ωB97X-D3(BJ) gives gaseous TaS⁺ (triplet, cation of: tantalum monosulfide) (remark: a ground state's spin is unsure) a Ta-S internuclear distance of 2.068 Å.